Simulation summary

formula	symmetry	theory	bulk elastic modulus [GPa]
A15 Ta3Pt	-	HSE06	245
LaSi2TaO8	I-4, #82	PBEsol	212
Pd-Ag compound PdAg7	Fm-3m, #225	PBEsol	129
Ba2Cu3O5	Cmmm	MACE-MPA-0 (machine-learned potential)	90
Al3PAs2	P3m1, #156	PBEsol	77
Na2ZnSnCl6	R3	PBEsol	31
molybdenum aluminum silicide MoAlSi	Fdd2, #43	PET-OMAD-S (machine-learned potential)	172
zirconium hafnium nitride Zr2HfN	Immm, #71	PBEsol	146